Computed values

With optB86b-vdW on r2SCAN geometries, we obtain for an Ir atom occupying an Al lattice site (Ir_Al) in nickel monoaluminide (NiAl) (space group No. 221) (remark: not checked against measurements) a solution energy (against bulk Ir and bulk Al) of 1.42 eV.

With RPBE on r2SCAN geometries, we obtain for a Rh atom occupying a Nb lattice site (Rh_Nb) in niobium diboride (NbB2) (space group No. 191) (remark: not checked against measurements) a solution energy (against bulk Rh and bulk Nb) of 2.28 eV.

With PBEsol on r2SCAN geometries, we obtain for Nb on Ti's site in Ti5Si3 (space group P63/mcm) (the lowest of the inequivalent sites, rich limits set by the pure elements or spontaneous vacancies, ignoring other compounds) (remark: not checked against measurements) a solution energy (Ti-rich, Nb from bulk Nb) of 0.24 eV and a solution energy (Si-rich, Nb from bulk Nb) of -1.10 eV.

Calculations on a Mn atom occupying a Si lattice site (Mn_Si) in molybdenum disilicide (MoSi2) (space group No. 139) with r2SCAN (remark: not checked against measurements; may not be converged with the cell's size) yield a solution energy (against bulk Mn and bulk Si) of 1.31 eV.

Calculations on Sn on N's site in TaN (space group P-6m2) with RPBE on r2SCAN geometries (remark: not checked against measurements; may not be converged with the cell's size) yield a solution energy (against bulk Sn and N2) of 11.26 eV.

With r2SCAN+rVV10, we obtain for one Ne atom in a-TiSi2O6 (lowest-energy solute site in one amorphous cell, centred 3.02 Å from the nearest atom of the solute-free host, minimum solute–host separation r(Ne–O) = 3.02 Å) (remark: not checked against measurements; a learned potential made the glass) a solution energy (from the free gas, negative if bound) of -0.16 eV and a zero-point correction to the solution energy of 0.01 eV.

Calculations on one Ar atom in a-Y2O3 (lowest-energy solute site in one amorphous cell, centred 1.84 Å from the nearest atom of the solute-free host, minimum solute–host separation r(Ar–O) = 2.61 Å) with r2SCAN+rVV10 (remark: not checked against measurements; a learned potential made the glass; bonds of the glass change) yield a solution energy (from the free gas, negative if bound) of 1.09 eV and a zero-point correction to the solution energy of 0.03 eV.

Calculations on a Ta atom occupying a Si lattice site (Ta_Si) in iridium monosilicide (IrSi) (space group No. 62) (chemical-potential range limited by precipitation of the pure elements or by vacancies forming spontaneously, without other compounds as competing phases) with PBEsol on r2SCAN geometries (remark: not checked against measurements) yield a solution energy (Ir-rich, Ta from bulk Ta) of 0.05 eV and a solution energy (Si-rich, Ta from bulk Ta) of 1.51 eV.

With optB86b-vdW on r2SCAN geometries, we obtain for the Cr interstitial (Cr_i) in vanadium aluminum carbide (V2AlC) (space group No. 194) (remark: not checked against measurements) a solution energy (against bulk Cr) of 3.85 eV.

With optB86b-vdW on r2SCAN geometries, we obtain for an Ir atom occupying a Si lattice site (Ir_Si) in nickel disilicide (NiSi2) (space group No. 225) (remark: not checked against measurements; may not be converged with the cell's size) a solution energy (against bulk Ir and bulk Si) of -0.53 eV.

With PBEsol on rescaled r2SCAN geometries, we obtain for the V_Si–O complex in zirconium disilicide (ZrSi2) (space group No. 63) (energetically preferred Si site, 1 Si and 2 Zr around O, vacancy creation energy counted, O supplied by H2O giving off H2, removed Si transferred to its elemental reservoir) (remark: not checked against measurements) a solution energy (without zero-point energy) of 1.51 eV and a solution energy (with zero-point energy from r2SCAN) of 1.29 eV.

With r2SCAN, we obtain for a single interstitial Pd atom in a-W4N (initially placed in the largest voids and relaxed, averaged over sites) (remark: not checked against measurements; a learned potential made the glass; an estimate, as the glass settled further at some sites) a solution energy (against bulk Pd) of 0.86 eV.

With RPBE on r2SCAN geometries, we obtain for a Be atom occupying a C lattice site (Be_C) in tantalum carbide (TaC) (space group No. 225) (chemical-potential range limited by precipitation of the pure elements or by vacancies forming spontaneously, without other compounds as competing phases) (remark: not checked against measurements) a solution energy (Ta-rich, Be from bulk Be) of 1.35 eV and a solution energy (C-rich, Be from bulk Be) of 1.77 eV.

With r2SCAN, we obtain for interstitial Sn in TiN (space group Fm-3m) (remark: not checked against measurements; it pushes an atom of N off its site) a solution energy (against bulk Sn) of 15.27 eV.

With RPBE on r2SCAN geometries, we obtain for Cr on Al's site in RhAl (space group Pm-3m) (remark: not checked against measurements) a solution energy (against bulk Cr and bulk Al) of 1.88 eV.

With optB86b-vdW on r2SCAN geometries, we obtain for a Ta atom occupying a W lattice site (Ta_W) in tungsten mononitride (WN) (space group No. 221) (remark: not checked against measurements) a solution energy (against bulk Ta and bulk W) of -0.98 eV.